Computed values

| Compound | Symmetry | Functional | Valence-band spin-splitting energy [meV] | Spin-splitting coefficient α_VB [eV Å] | Conduction band spin-splitting energy [meV] | Spin-splitting coefficient α_CB [eV Å] |
|---|---|---|---|---|---|---|
| beta-zinc tetraborate | - | r2SCAN+SOC | 0.00 | 0.00 | 0.00 | 0.00 |
| AuRbCl₂ | R-3m, #166 | r2SCAN+SOC | 0.00 | 0.00 | 0.00 | 0.00 |
| Y₂BaSe₄ | Pnma, #62 | r2SCAN+SOC | 0.00 | 0.00 | 0.00 | 0.00 |
| ordered MgBr₀.₅Cl₁.₅ | R-3m, #166 | r2SCAN+SOC | 0.00 | 0.00 | 0.00 | 0.00 |